Q: What does r2SCAN give for cubic HfPtSr2O6 [No. 225]?
A: The energy separation between the two highest valence bands is 0.00 eV.

Task: estimate the r²SCAN+rVV10 result for orthorhombic C2H3N3O5SZn2 [No. 62].
Answer: average Bader charge of Zn 1.39 e, average Bader charge of C 1.10 e, average Bader charge of O -1.39 e, average Bader charge of N -1.01 e, average Bader charge of H 0.31 e and average Bader charge of S 4.07 e

Q: What does r²SCAN+rVV10 give for triclinic C11H11Cl4N3OPd [No. 2]?
A: The N 2p PDOS per atom integrated over occupied states is 3.2, the barycentre of the filled part of the N 2p band referenced to the valence band edge Ev is -6.74 eV, the H 1s PDOS per atom integrated over occupied states is 0.6, the barycentre of the filled part of the H 1s band referenced to the valence band edge Ev is -6.86 eV, the Cl 3p PDOS per atom integrated over occupied states is 5.5 and the barycentre of the filled part of the Cl 3p band referenced to the valence band edge Ev is -2.01 eV.

Q: What does r2SCAN give for triclinic TiTl3OF5 [No. 1]?
A: The O 2p PDOS per atom integrated over occupied states is 4.7, the barycentre of the filled part of the O 2p band referenced to the valence band edge Ev is -1.44 eV, the F 2p PDOS per atom integrated over occupied states is 5.6 and the barycentre of the filled part of the F 2p band referenced to the valence band edge Ev is -3.21 eV.

Task: estimate the r2SCAN result for K3ReO5 [P3121].
Answer: theoretical spin-orbit-corrected direct band-gap energy 3.21 eV

Q: What does r2SCAN give for rhombohedral PdRb2Te3O12 [No. 166]?
A: The average Bader charge of Rb is 0.91 e, the average Bader charge of Pd is 1.62 e, the average Bader charge of Te is 3.47 e and the average Bader charge of O is -1.15 e.

Q: What does r2SCAN give for orthorhombic Pt5RhTa6 [No. 71]?
A: The optical dielectric constant (real part, 633 nm) is -1.8 and the Im(ε) at 633 nm is 34.

Task: estimate the r²SCAN+rVV10 result for TlAgCeBr6 [P-31c].
Answer: Ce 4f PDOS per atom integrated over occupied states 1.0, barycentre of the filled part of the Ce 4f band referenced to the valence band edge Ev -1.44 eV, Br 4p PDOS per atom integrated over occupied states 5.3 and barycentre of the filled part of the Br 4p band referenced to the valence band edge Ev -2.22 eV